Calculated properties

With DFT-HSE06, we obtain for double perovskite Sr₂FeIrO₆ (C2/m) a calculated minimum direct band gap of 0.98 eV and a theoretical density of 7.14 g/cm3.
Calculations on monoclinic Li₅MnO₃ (C2/m) with DFT-PBE yield a ΔH_f of -1.55 eV/atom.
Calculations on triclinic Pb₅Ta₂O₈I₄ (P1) with r²SCAN+rVV10 yield a decomposition energy ΔE_d (compound minus competing phases) of 51 meV per atom.
Calculations on orthorhombic KMo₂OF₅ (I222) with DFT-r2SCAN yield an atomic volume of 15.5 Å³/atom.
Calculations on triclinic V₂MoO₈ (P1) with r²SCAN+rVV10 yield a theoretical density of 3.80 g/cm3, a decomposition energy ΔE_d (compound minus competing phases) of 49 meV per atom and an E_coh per atom of 5.82 eV/atom.
Calculations on SbAsTe2Se (R3m) with r²SCAN+D4 yield a ΔH_f of -0.09 eV/atom.
As measured, CrO2 (P42/mnm) has a formation enthalpy of -598 kJ/mol (298 K). With DFT-r2SCAN, we obtain for orthorhombic CrO₂ (chromium dioxide) (Pnma) a ΔH_f of -2.11 eV/atom.
Calculations on hexagonal LiPbBiCl₆ (P-6) with r²SCAN+rVV10 yield a net spin moment of 0.00 μ_B/atom.
Calculations on monoclinic Pb₂WO₅ (Cc) with DFT-r2SCAN yield a net spin moment of 0.00 μ_B/atom.
With DFT-r2SCAN, we obtain for triclinic Pb₂TiReO₆ (P-1) a ΔH_f of -1.96 eV/atom.
With DFT-r2SCAN, we obtain for tetragonal La₂Pd₂Pb (P4/mbm) a ΔH_f of -0.91 eV/atom.
With r²SCANh, we obtain for rhombohedral K₂GeTeO₆ (R3) a net spin moment of 0.00 μ_B/atom.
With DFT-r2SCAN, we obtain for cubic NaNiSn₃ (Pm-3m) a calculated bandgap of 0.00 eV.
With DFT-r2SCAN, we obtain for orthorhombic Cs₃Pd₆Te₂Se₆ (Amm2) a theoretical density of 5.33 g/cm3, a decomposition energy ΔE_d (compound minus competing phases) of 55 meV per atom, an E_coh per atom of 3.43 eV/atom and a DOS at the Fermi level of 0.37 per eV per atom.
Calculations on Y6Co2In (Immm) with DFT-r2SCAN yield an atomic volume of 25.8 Å³/atom.
Calculations on triclinic LiOH·3H₂O (P1) with r²SCAN+rVV10 yield a theoretical density of 1.50 g/cm3, a decomposition energy ΔE_d (compound minus competing phases) of 33 meV per atom and an E_coh per atom of 3.64 eV/atom.
Calculations on olivine LiFeAsO4 (Pnma) with r²SCAN+U yield a theoretical density of 4.27 g/cm3 and a decomposition energy ΔE_d (compound minus competing phases) of 7 meV per atom.
With DFT-r2SCAN, we obtain for Li7Mn3N6 (P-31m) an atomic volume of 8.1 Å³/atom.
With r²SCAN+U, we obtain for CoVO3 (Cmcm) a ΔH_f of -1.98 eV/atom.
Calculations on monoclinic MnVO(AsO₄) (C2/c) with DFT-r2SCAN yield an atomic volume of 12.1 Å³/atom.
Calculations on YbZrF6 (Fm-3m) with DFT-r2SCAN yield an atomic volume of 19.9 Å³/atom.
Calculations on PuCoGa5 (P4/mmm) with DFT-r2SCAN yield a ΔH_f of -0.42 eV/atom.
With r²SCAN+rVV10, we obtain for Cr(BF4)F (C2) a theoretical density of 3.28 g/cm3, a decomposition energy ΔE_d (compound minus competing phases) of 23 meV per atom and an E_coh per atom of 4.99 eV/atom.
Calculations on KAgFeSe2 (Cccm) with DFT-r2SCAN yield a maximum atomic magnetic moment μ_max of 3.34 μB, a magnetization of 0.00 T and an energy by which FM order is favored over the best competing order of -17 meV per magnetic atom.